Simulation summary

Compound	System	Theory	Remark	d(Si–N) at the TS (bond formed) [angstrom]	d(H–O) at the TS (bond formed) [angstrom]	d(H–I) at the TS (bond formed) [angstrom]	TS bond length of the N–H bond that is cleaved [angstrom]	TS bond length of the O–H bond that is cleaved [angstrom]	TS bond length of the Si–I bond that is cleaved [angstrom]
α-cristobalite SiO2(101) with 4.9 single silanols per nm²	reaction O-SiH2I* + NH3 → O-SiH2(NH2)* + HI (co-reactant's ligand exchange; following O-H* + SiH2I2 → O-SiH2I* + HI; the grafted Si is bonded to one O of the surface), 1.63 nm² cell	r2SCAN+rVV10	the saddle covers only part of the step	1.97	1.94	3.78	1.03	0.97	2.83